Computed values

| Compound | Space group | Case | Method | Remark | Result |
|---|---|---|---|---|---|
| ZrMo2 | I41/amd | under -0.8% of biaxial strain in the (001) plane | r2SCAN meta-GGA | - | density of electronic states g(E) within roughly 0.4 eV on either side of the Fermi level 0.560 states/eV per atom |
| Ge7C | P-43m | - | r2SCAN meta-GGA | - | density of electronic states g(E) within roughly 0.4 eV on either side of the Fermi level 0.077 states/eV per atom |
| cubic ordered Sn0.375Ge0.625 | P-43m, no. 215 | - | DFT (PBE) | - | density of electronic states g(E) within roughly 0.4 eV on either side of the Fermi level 0.072 states/eV per atom |
| VCoSi | Pnma | - | RPBE | - | density of electronic states g(E) within roughly 0.4 eV on either side of the Fermi level 0.735 states/eV per atom |
| Fe3CoNi8 | Pmmm | Al substituting for Ni (site 2 of 5), 12.5% Al | WC | - | density of electronic states g(E) within roughly 0.4 eV on either side of the Fermi level 0.904 states/eV per atom; spin polarization ratio near the Fermi energy -52.69 %; highest spin moment of any atom 2.844 μB |
| C15 HfNi2 | Fd-3m | Au substituting for Ni, 1 in 16 | RPBE | - | density of electronic states g(E) within roughly 0.4 eV on either side of the Fermi level 0.777 states/eV per atom |
| Pt2B | P63/mmc | - | r2SCAN meta-GGA | - | density of electronic states g(E) within roughly 0.4 eV on either side of the Fermi level 0.491 states/eV per atom |
| rhombohedral TaSiC2 | R3m, no. 160 | V_{C}^{×} center (next to 3 Si and 1 Ta), supercell of 28 atoms | AM05 | doubtful: the average over energy may be far from the value at the Fermi level itself, and can even change the other way | density of electronic states g(E) within roughly 0.4 eV on either side of the Fermi level 0.359 states/eV per atom |
| rhombohedral Ni2AuAlSb2 | R3m, no. 160 | - | r2SCAN meta-GGA | - | density of electronic states g(E) within roughly 0.4 eV on either side of the Fermi level 0.381 states/eV per atom |
| monoclinic ordered NbWS3Te0.5Se0.5 | Pm, no. 6 | - | PBE+D3(BJ) | doubtful | density of electronic states g(E) within roughly 0.4 eV on either side of the Fermi level 0.436 states/eV per atom |
| TiPtNiAl3 | Amm2 | Mg substituting for Ti, 16.7% Mg | DFT (PBEsol) | - | density of electronic states g(E) within roughly 0.4 eV on either side of the Fermi level 0.514 states/eV per atom |
| cubic Hf4C3N | Pm-3m, no. 221 | - | DFT-LDA | - | density of electronic states g(E) within roughly 0.4 eV on either side of the Fermi level 0.177 states/eV per atom; mixing energy relative to HfN and HfC in the Fm-3m structure -51.93 meV atom⁻¹ |
| orthorhombic Ta3TiSi8 | C222, no. 21 | As_{Si} center (next to 5 Si, 3 Ta and 2 Ti), 12.5% As doping | LAK | - | density of electronic states g(E) within roughly 0.4 eV on either side of the Fermi level 0.256 states/eV per atom |
| Pt2Pd6SiGe7 | Cm | - | r2SCAN meta-GGA | - | density of electronic states g(E) within roughly 0.4 eV on either side of the Fermi level 0.269 states/eV per atom; mixing energy relative to PtPd3Si4 and PtPd3Ge4 in the Cmc21 structure 2.683 meV atom⁻¹ |
| monoclinic ordered MoVSe1.5Te2.5 | Pm, no. 6 | - | RPBE | - | density of electronic states g(E) within roughly 0.4 eV on either side of the Fermi level 0.488 states/eV per atom |
| hP12-WB2 | P63/mmc, no. 194 | B_{i}^{×} center, supercell of 48 atoms | r²SCAN+rVV10 | - | density of electronic states g(E) within roughly 0.4 eV on either side of the Fermi level 0.257 states/eV per atom |